Calculated properties

HISS gives an N vacancy near the interface of Si4O5N2 on Si(001) (1.0 Å into the amorphous Si4O5N2 from interface 2, at a site bonded to 3 Si) (remark: one site in one model; the defect moves or rebonds away from this site; the same calculation in HSE06 missed its lab check) a disproportionation energy U_eff for 2 D^q → D^(q+1) + D^(q−1), q = 0 of 0.99 eV.
HSE gives interstitial O$_{2}$ in a-InGaZnO$_{4}$ (cooling rate 3 K/ps) (site beside a cavity, triplet O$_{2}$ when q = 0, no metal–O bond at either end) (remark: a learned potential made the glass; not checked against measurements, and a related check on crystals missed; one site in one model) a correlation energy U including structural relaxation of 0.31 eV.
DD-PBE0 predicts that self-localized holes in the peroxide configuration (q = +2) in an amorphous Ga-Zn-O network with 2 Ga to every 1 Zn (on atoms within a few Å of an O site at the VBM, initially bonded to Ga (1.86 Å), Zn (1.88 Å) and Zn (2.00 Å)) (remark: a learned potential made the glass; not checked against measurements, and a related check on crystals missed; a single hole may be bound too weakly; one site in one model; includes a lasting rearrangement of the glass; a lower form of another sort isn't counted) has a correlation energy U including structural relaxation of -0.22 eV.
HISS gives an O vacancy near the interface of amorphous Al2O3 on amorphous InGaZn4O7 (1.0 Å into the amorphous InGaZn4O7 from interface 1, at a site bonded to 1 Al + 2 Ga + 1 Zn) (remark: one site in one model; not converged with the cell's size; a lower structure may be missing; the same calculation in HSE06 missed its lab check) a disproportionation energy U_eff for 2 D^q → D^(q+1) + D^(q−1), q = +1 of -1.49 eV.
r²SCAN predicts that interstitial O$_{2}$ in amorphous In-Ga-O (In:Ga = 1:2) (void-edge site that at charge 0 holds triplet O$_{2}$ bound end-on to Ga, O–Ga = 2.26 Å, distal O not bonded to a metal) (remark: a learned potential made the glass; not checked against measurements, and a related check on crystals missed; one site in one model) has a correlation energy U including structural relaxation of 0.78 eV.
TASK gives interstitial hydrogen near the interface between amorphous Al$_{2}$O$_{3}$ and the underlying amorphous SiO$_{2}$ (within amorphous SiO$_{2}$, 1.5 Å off interface 2, attached to 1 O in charge state q = +1, to 1 Al in charge state q = -1) (remark: one site in one model; the H stays a proton, with its electrons on the stack's own atoms; the same calculation in HSE06 missed its lab check) a disproportionation energy U_eff for 2 D^q → D^(q+1) + D^(q−1), q = 0 of -3.37 eV.
HSE gives N on O's site in amorphous In-Ga-Zn oxide (In:Ga:Zn = 4:1:1) (at an O site originally bonded to Zn at 2.02 Å, In at 2.16 Å, In at 2.16 Å, In at 2.39 Å) (remark: a learned potential made the glass; not checked against measurements, and a related check on crystals missed; a single hole may be bound too weakly; one site in one model) a correlation energy U including structural relaxation of 0.16 eV.
HSE gives self-trapped holes (a peroxide at charge +2) in amorphous In-Ga-Zn oxide (In:Ga:Zn = 2:3:1) (on atoms within a few Å of an O site at the top of the valence band, originally bonded to Zn at 1.92 Å, Zn at 1.94 Å, In at 2.02 Å) (remark: a learned potential made the glass; not checked against measurements, and a related check on crystals missed; a single hole may be bound too weakly; one site in one model) a correlation energy U including structural relaxation of -0.39 eV.
HSE06 (relaxed in HSE06) predicts that an interstitial O$_{2}$ molecule in amorphous In-Ga-Zn oxide (In:Ga:Zn = 2:1:3) (averaged over sites neighbouring voids) (remark: a learned potential made the glass; not checked against measurements, and a related check on crystals missed) has a correlation energy U including structural relaxation of 0.13 eV.
HISS predicts that interstitial oxygen near the interface between amorphous Al$_{2}$O$_{3}$ and the underlying amorphous InGa$_{3}$Zn$_{2}$O$_{8}$ (amorphous Al$_{2}$O$_{3}$ layer, 2.9 Å away from interface 2, bonded to 4 aluminum atom(s) when the charge is +2 and 3 when it is -2) (remark: one site in one model; the same calculation in HSE06 missed its lab check) has a disproportionation energy U_eff for 2 D^q → D^(q+1) + D^(q−1), q = 0 of 1.77 eV and a disproportionation energy U_eff for 2 D^q → D^(q+1) + D^(q−1), q = -1 of -0.46 eV.
HSE gives interstitial C near the interface of SiO2 on the polar faces of 4H-SiC (1.0 Å into the amorphous SiO2 from interface 1, the Si face, (0001), of 4H-SiC against SiO2, bonded to 1 H + 1 O + 1 Si at charge +2, bonded to 1 O + 3 Si at charge -2) (remark: one site in one model; the defect moves or rebonds away from this site; this method missed its lab check) a disproportionation energy U_eff for 2 D^q → D^(q+1) + D^(q−1), q = +1 of -0.73 eV.
r²SCAN predicts that N on O's site in amorphous In-Ga-Zn oxide (In:Ga:Zn = 1:1:2) (at an O site originally bonded to Zn at 1.97 Å, Zn at 2.07 Å, In at 2.13 Å, In at 2.29 Å) (remark: a learned potential made the glass; not checked against measurements, and a related check on crystals missed; a single hole may be bound too weakly; one site in one model) has a correlation energy U including structural relaxation of 0.63 eV.